formula  symmetry  case  functional  remark  result
Zn2Li2Ca3P4  P-3m1, #164  -  r²SCAN  -  directionally averaged hole effective mass (harmonic mean) 0.302 m₀
Ga4Ta3HfSb4  I4mm, #107  -  HSE  -  mean atomic volume 19.5 Å³ per atom
Mo2TiWC4  Pmm2, #25  -  HSE  -  computed band gap Eg 0.00 eV
TiSeTe  P3m1  on the lattice of MnSeTe  PBEsol+DMFT  -  computed band gap Eg 0.00 eV
AlAu2Ti  P6_3/mmc, #194  -  r²SCAN+SOC  -  density of states N(E) averaged over approximately EF ± 0.2 eV 0.641 states/eV per atom
Cd6SSe2Te3  P3m1, #156  -  PBEsol+U  doubtful: the gap is so narrow that the bands may be crossed or inverted  computed band gap Eg 0.06 eV
Ca2K2IBr5  Amm2, #38  -  HSE  -  highest phonon frequency at q = 0 for the cell used in the calculation 207.8 cm-1; ΔH_mix relative to KCaBr3 (Cmcm) and KCaI3 (Cmcm) 8.061 meV per atom
CuFeSr2O6  R-3, #148  -  r²SCAN  doubtful  mean atomic volume 11.2 Å³ per atom